1. C5H4N2O3S2 (space group P-1), P = 2 GPa: HISS calculated band-gap energy 3.35 eV
2. Ni2Ir3Pd2 (space group R3m): MS0 average DOS within approximately ±0.2 eV of the Fermi level 1.027 states/eV per atom
3. Sr4AsBr5 (space group C2/m): HSE calculated band-gap energy 2.69 eV
4. Y3PSb2 (space group P-3m1), -0.75% biaxial strain in the (0001) plane: r²SCAN relative change in the (0001) interplanar spacing 0.606 %
5. Rh2NpGe2 (space group I4/mmm): r²SCAN mean atomic volume 17.9 A^3/atom
6. RbBrCl2 (space group R-3m): r²SCAN mean atomic volume 30.6 A^3/atom
7. HfCaN2O8 (space group P-3): GGA-PBEsol (remark: doubtful) electron effective mass 3.65 mₑ
8. AlSc2N3 (space group Cmc21): GGA-PBEsol electron effective mass 0.48 mₑ
9. Ir5Cr (space group Cmmm), collinear up-up-down state: r²SCAN maximum local spin moment 2.408 Bohr magnetons
10. AsOF (space group P21), -1% biaxial strain in the (010) plane: rev-vdW-DF2 hole eff. mass (directional harmonic avg.) 1.814 mₑ, E_strained − E_unstrained 0.685 meV/atom, direction-averaged in-plane stress σip (positive for tension) -0.323 GPa
11. VRbBr3 (space group P63/mmc), +0.75% axial strain in the [1-100] direction: DFT-LDA net magnetization 0.60 Bohr magnetons per atom
12. Y4SiO8 (space group C2/m), P = 3 GPa: SevenNet-l3i5 (machine-learned potential) mean atomic volume 13.8 A^3/atom
13. LuSbO3 (space group R3m): MACE-MPA-0 (machine-learned potential) compression modulus 85 GPa
14. Bi2AsSe2 (space group C2/m): r2SCAN+D3(BJ) minimum first-shell distance around Bi 2.676 Å, longest Bi–neighbour distance in the first coordination sphere 3.054 Å
15. Zn5CdSSe5 (space group P3m1), -2.4% axial strain in the [11-20] direction: HSE mean atomic volume 23.3 A^3/atom
16. Al3GaBN5 (space group R3m): r²SCAN hole eff. mass (directional harmonic avg.) 0.678 mₑ